First-principles data

1. YNaC2O6 in C2, substitutional B impurity at the C site (B_C), 1 in 6: SevenNet-0+D3(BJ) (machine-learned potential) substitutional energy -0.96 eV
2. ordered CdS0.5Se0.5 in P-4m2, substitutional P impurity at the Se site (P_Se), 1 in 8: PET-OMat-S (machine-learned potential) substitutional energy 1.75 eV
3. δ-SnAu in P6_3/mmc: PBE+D3(BJ) near-Fermi-level density of states (DOS, window half-width ≈ 0.2 eV) 0.318 states/eV per atom, average v_F 11.40 10⁵ m/s
4. TaNb3 in Fm-3m, (110) surface, 4.7 Å film: GGA-PBE surface energy γ 2.17 J/m²
5. MoSTe in Cm, neutral H interstitial, 27-atom cell, from the pure elements: rVV10 ΔE_f 1.18 eV
6. SnHf2SiO8 in I-4m2: GGA-PBE (remark: doubtful: it includes the strain energy of another functional's geometry) mixing enthalpy with respect to I41/amd HfSiO4 and I41/amd HfSnO4 30.30 meV atom⁻¹
7. rock-salt ZnO in Fm-3m, neutral O vacancy defect (v_O), 32-atom cell: PBE0@PBE theoretical largest energy gap near the Fermi level 2.864 eV, theoretical HOMO-LUMO gap 2.864 eV; vs experimental value: undoped ZnO (wurtzite, P63mc): band gap 3.37 eV
8. GaTlZnO4 in R3m: SevenNet-0+D3(BJ) (machine-learned potential) elastic constant C44 43.96 GPa